Q: What does DD-PBE0 on HSE06 geometries give for the vacancy–vacancy complex (V_O–V_Zr) in monoclinic ZrO2 (charge -3, spin 1/2, on the O site with 3 Zr at a mean 2.09 Å, about C1 symmetry, nucleus: Zr with 6 O at 2.05 to 2.27 Å, 3.43 Å from the atom with the most spin) (remark: hardly checked against measurements for such a metal; much of the isotropic part may be the PAW potential's error; the isotropic part is numerically unsure by about 3 MHz; the orbital term is left out, and may be large; the isotropic part lacks core polarization)?
A: The ⁹¹Zr Fermi contact term A_iso is -54.3 MHz.

Q: What does DD-PBE0 on HSE06 geometries give for the fluorine–vacancy complex (F_O–V_O) in ordered Hf0.5Zr0.5O2 (Pc) (polar orthorhombic phase, Hf and Zr in alternate (001) planes, charge 0, spin 1/2, on the O site with 2 Hf and 1 Zr at a mean 2.11 Å and the O site with 2 Hf and 2 Zr at a mean 2.19 Å, about C1 symmetry, nucleus: Zr with 7 O at 2.03 to 2.30 Å, 3.56 Å from the atom with the most spin) (remark: hardly checked against measurements for such a metal; much of the isotropic part may be the PAW potential's error; the isotropic part is numerically unsure by about 3 MHz; the orbital term is left out, and may be large; the isotropic part lacks core polarization)?
A: The ⁹¹Zr Fermi contact term A_iso is -7.54 MHz.